CoFeGa2Rh4 in P4/mmm was studied in r²SCAN + SOC, where its magnetic anisotropy constant equals 0.10 MJ/m³, its magnetic anisotropy energy equals 0.033 meV per magnetic atom, its magnetic anisotropy field equals 0.32 T, its magnetic hardness parameter equals 0.45 and its bound on the energy product equals 118 kJ/m³.